Calculated properties

Compound; Symmetry; Theory; Result
Cr1 F4 In1; C2/m; r²SCAN+U+rVV10; "mh* along b 0.27 m_e; valence-band hole effective mass at an angle of 3° to c 0.84 m_e; effective mass of holes at 3° to the bc-plane normal 14 m_e"
Fe1 Fr2 S2; Ibam; r²SCAN+rVV10; "effective hole mass parallel to a 6.1 m_e; hole eff. mass (c direction) 19 m_e"
LiCaRhF6; P-31c; r²SCAN; hole eff. mass (c direction) 34 m_e
Dy4N2Te3; P21/c; r²SCAN+rVV10; "mh* along b 0.19 m_e; m* of holes at 13° from the normal to (001) 1.4 m_e; hole effective mass mh* at 13° from [100] 3.1 m_e"
alpha-Sr2V2O7; P-1; r²SCAN; "hole effective mass mh* at 20° from [010] 20 m_e; hole effective mass mh* at 21° from [100] 33 m_e"
Ag3 As1 Cl2 F6; C2/m; r²SCAN; "mh* along b 1.2 m_e; m* of holes at 24° from the normal to (001) 1.4 m_e; effective hole mass 5° away from the [101̄] direction 3.1 m_e"
Mo1 Se2 Te2 W1; P6̄m2; r²SCAN+rVV10; "in-plane (ab) hole effective mass 0.55 m_e; hole eff. mass (c direction) 8.7 m_e"
Mn3 O16 P4 Ti1; Pm; r²SCAN+U; "mh* along b 1.6 m_e; effective mass of holes at 10° to the bc-plane normal 6.5 m_e; valence-band hole effective mass at an angle of 10° to c 25 m_e"
Mn3O2F4; P42/mnm; r²SCAN+U; "in-plane (ab) hole effective mass 6.3 m_e; hole eff. mass (c direction) 3.5 m_e"
magnesium tungsten oxide; P2/c; r²SCAN; "hole effective mass mh* at 18° from [100] 2.2 m_e; mh* along b 2.7 m_e; m* of holes at 18° from the normal to (001) 3.3 m_e"
Rb4HCl3; Cmmm; r²SCAN+rVV10; hole eff. mass (c direction) 3.2 m_e
F4 H8 Mg1 N2; P2₁/c; r²SCAN+rVV10; "hole eff. mass (c direction) 2.4 m_e; mh* along b 2.7 m_e"
Nb3 Sc1 Se6; P6₃/mcm; r²SCAN; "in-plane (ab) hole effective mass 0.40 m_e; hole eff. mass (c direction) 0.42 m_e"
huntite-type yttrium gallium borate; -; r²SCAN; "in-plane (ab) hole effective mass 4.0 m_e; hole eff. mass (c direction) 13 m_e"
O6 Y3 Zr1; R3̄; r²SCAN; "in-plane (ab) hole effective mass 1.4 m_e; hole eff. mass (c direction) 2.1 m_e"
F4 Li1 Ti1; Cmmm; r²SCAN+U; hole eff. mass (c direction) 8.0 m_e
InNb4Te8; Imm2; r²SCAN+rVV10; "mh* along b 1.3 m_e; hole eff. mass (c direction) 4.5 m_e; effective hole mass parallel to a 6.7 m_e"
Bi1 Ca4 S1 Sb1; I4mm; r²SCAN+rVV10; "in-plane (ab) hole effective mass 0.82 m_e; hole eff. mass (c direction) 0.20 m_e"
C₁₂H₂₀Cl₂PdS₂; P1̄; r²SCAN+rVV10; effective hole mass parallel to a 10 m_e
calcium metatantalate; P4₂/mnm; r²SCAN; "in-plane (ab) hole effective mass 2.3 m_e; hole eff. mass (c direction) 2.7 m_e"
Cu2 F8 La1 Na1; I422; r²SCAN; in-plane (ab) hole effective mass 31 m_e
F8 K1 Os1; P4/nmm; r²SCAN; hole eff. mass (c direction) 33 m_e
lutetium scandium oxide; P6₃cm; r²SCAN; "in-plane (ab) hole effective mass 5.8 m_e; hole eff. mass (c direction) 2.3 m_e"
Ni1 O9 P3; Pbcm; r²SCAN+U; "effective hole mass parallel to a 3.1 m_e; hole eff. mass (c direction) 3.2 m_e; mh* along b 41 m_e"
Ce2 O2 S1; P3̄m1; r²SCAN; "in-plane (ab) hole effective mass 7.9 m_e; hole eff. mass (c direction) 3.9 m_e"
Li4 Se4 Si1; Cmcm; r²SCAN; "effective hole mass parallel to a 0.80 m_e; hole eff. mass (c direction) 1.1 m_e; mh* along b 1.3 m_e"
CdC₂O₄·3H₂O; P1̄; r²SCAN+rVV10; "effective hole mass 4° away from the [101] direction 3.1 m_e; effective hole mass 24° away from the [111̄] direction 8.9 m_e; effective hole mass at 17 degrees from the direction perpendicular to the a–c plane 15 m_e"
K2 O8 S2 Zn1; P2₁/c; r²SCAN; hole effective mass mh* at 5° from [100] 13 m_e
Na2MnCl6; R-3; r²SCAN+U+rVV10; "in-plane (ab) hole effective mass 3.1 m_e; hole eff. mass (c direction) 0.86 m_e"
C₂₆H₃₆NiO₄P₂; P1̄; r²SCAN+rVV10; "effective hole mass 14° away from the [11̄1̄] direction 8.1 m_e; effective hole mass 8° away from the [11̄1] direction 16 m_e; effective hole mass 16° away from the [110] direction 48 m_e"
Fe1 Np1 O4; P2₁/c; r²SCAN+U; "hole effective mass along [101] 1.9 m_e; effective hole mass 5° away from the [101̄] direction 49 m_e"
C₂₂H₈F₈I₄; P1̄; r²SCAN+rVV10; "hole effective mass mh* at 7° from [100] 2.2 m_e; effective hole mass 10° away from the [011̄] direction 7.7 m_e"